At the HSE level, Sc3AlN2 (P63/mmc) shows a computed band gap of 0.00 eV.